DFT results

crystal	space group	case	functional	remark	calculated bandgap [eV]
SrFe<sub>2</sub>ZrO<sub>6</sub>	Pmn2<sub>1</sub>, #31	(110) surface plane, 8.8 Å film	HSE06	not the ground state; doubtful: the cells may be in different spin or electronic states, so their differences needn't come from the stated change	1.71
Y6P5As	C2/m	(010) surface, 6.0 Å film	HSEsol	-	0.00
InAl<sub>8</sub>	I4/mmm, #139	(100) surface plane, 8.8 Å film	MS1	-	0.00
BeH<sub>2</sub>	I-42d, #122	-	PBEsol+D3	-	3.39
Mg<sub>5</sub>Pd<sub>4</sub>In<sub>4</sub>	I4/m, #87	-	HISS	-	0.00
Co<sub>5</sub>NiGa<sub>6</sub>	Cmmm, #65	(010) surface plane, 6.0 Å film	HSE06	-	0.00
As4Se3O4	Amm2	-	PBEsol+D3(BJ)	-	0.00
LaY<sub>2</sub>In<sub>6</sub>	P6/mmm, #191	-	PBEsol	-	0.00